crystal  system  theory  remark  result
α-cristobalite SiO2(101) with 4.9 single silanols per nm²  band of the Si-O stretch of O bonded to Hf and Si (mixed with the Hf-O stretch of O bonded to Hf and Si; one mode per cell) at the reacting site after the step O-HfCl3* + H2O2 → O-HfCl2(OOH)* + HCl (earlier: HfCl4 binds at O-H and loses Cl as HCl), 1.6 nm² cell  rev-vdW-DF2  the product may have lower forms  average bond length for the stretching mode 1.632 angstrom
β-Si3N4(0001) with 6.0 NH2 and 6.0 NH per nm²  band of the N-H stretch of hydrogen-bonded NH bonded to two Si (the higher in wavenumber of 2 such; one mode per cell) at the reacting site before the step N-H* + N-Hf(NH2)3* → (N)2Hf(NH2)2* + NH3 (earlier: HfCl4 binds at N-H and loses Cl as HCl, then NH3 replaces the grafted group's Cl with NH2, releasing HCl (three times)), 1.5 nm² cell  DFT (PBEsol)  -  average bond length for the stretching mode 1.049 angstrom
clean (1̄11) facet of m-HfO₂  band of the symmetric N-C stretch of CH3 bonded to N (the lower in wavenumber of 2 such; one mode per cell) at the reacting site after the step SiMe2(NMe2)2 → SiMe2(NMe2)* + NMe2*, slab model with a cell area of 1.3 nm²  rev-vdW-DF2  the product may have lower forms  average bond length for the stretching mode 1.482 angstrom
otherwise H-saturated Si(110) surface  band of the symmetric Ge-H stretch of GeH3 bonded to Ge (mixed with the symmetric Ge-H stretch of GeH3 bonded to Si; one mode per cell) at the reacting site after the step Ge2H6(g) → GeH3* + GeH3* (at two bonded surface atoms (bare Si and bare Ge)), slab model with a cell area of 1.3 nm²  DFT (PBEsol)  the product may have lower forms  average bond length for the stretching mode 1.539 angstrom
Ru(0001), with a quarter layer of O in hcp hollows (2×2)  band of the symmetric W-F stretch of F bonded to Ru and W (one mode per cell) at the reacting site after the step WF6 → WF5* + F*, 1.0 nm² cell  r2SCAN+rVV10  the product may have lower forms  average bond length for the stretching mode 1.958 angstrom; k∥ (Cartesian, interatomic, along the bond) 10.5 eV/Å²
amorphous InGaZnO₄ surface model (OH coverage = 6.9 nm⁻²)  band of the O-H stretch of hydrogen-bonded OH bonded to two Zn (the lower in wavenumber of 2 such; one mode per cell) at the reacting site after the step O-MoO2Cl* + H2O → O-MoO2(OH)* + HCl (earlier: MoO2Cl2 binds at O-H and loses Cl as HCl), slab model with a cell area of 1.2 nm²  DFT (PBEsol)  one small patch, and a learned potential made the glass; the product may have lower forms  average bond length for the stretching mode 0.998 angstrom
Ge(100)-(2×1), with one H on each dimer atom  band of the N-C stretch of CH3 bonded to N (mixed with the C-C stretch of CH3 bonded to C; rock of CH3 bonded to C; one mode per cell) at the reacting site after the step Ge-H* + Hf(NEtMe)4 → Ge-NEtMe* + HfH(NEtMe)3, 1.3 nm² cell  DFT (PBEsol)  the product may have lower forms  average bond length for the stretching mode 1.450 angstrom
W(110) (clean)  band of the Ru-C stretch of C bonded to O, Ru and two W (mixed with the symmetric W-C stretch of C bonded to O, Ru and two W; the higher in wavenumber of 2 such; one mode per cell) at the reacting site after the step Ru(dmbd)(CO)3 → Ru(dmbd)(CO)2* + CO* (dmbd = 2,3-dimethylbutadiene), slab model with a cell area of 1.1 nm²  rev-vdW-DF2  the product may have lower forms  average bond length for the stretching mode 1.955 angstrom
bare Mo(110)  band of the symmetric Mo-N stretch of NH bonded to two Mo and N (mixed with the skeletal bend at NH bonded to two Mo and N; one mode per cell) at the reacting site after the step N2H4 → NHNH2* + H* (N2H4 dissociates at a bond to H), 1.1 nm² cell  r2SCAN+rVV10  the product may have lower forms  average bond length for the stretching mode 2.154 angstrom; k∥ (Cartesian, interatomic, along the bond) 8.3 eV/Å²; contribution of the assigned motion to the band 54 %
hydroxylated (0001) surface of α-Al₂O₃ at a bridging OH coverage of 15.3 nm⁻²  band of the C-C stretch of CH2 bonded to C and Si (mixed with the rock of CH3 bonded to C; the higher in wavenumber of 2 such; one mode per cell) at the reacting site after the step O-H* + Si(nPr)Cl3 → O-Si(nPr)Cl2* + HCl, slab model with a cell area of 1.4 nm²  r2SCAN+rVV10  the product may have lower forms  average bond length for the stretching mode 1.533 angstrom; k∥ (Cartesian, interatomic, along the bond) 16.8 eV/Å²; contribution of the assigned motion to the band 39 %